DFT results

adsorption system SiH$_2$OC(CH$_3$)(CHC(CH$_3$)(O)) on platinum (111) by rev-vdW-DF2 (remark: some starts fell apart, so it may be short-lived) → shortest interfacial O–Pt bond, adsorbate O to surface Pt 2.19 Å, shortest interfacial C–Pt bond, adsorbate C to surface Pt 2.12 Å, shortest interfacial Si–Pt bond, adsorbate Si to surface Pt 2.30 Å, length of the longest C-C bond within the adsorbed species 1.53 Å, d$_{max}$(C-O) within the adsorbate 1.40 Å, length of the O–Si bond in the adsorbed state 1.70 Å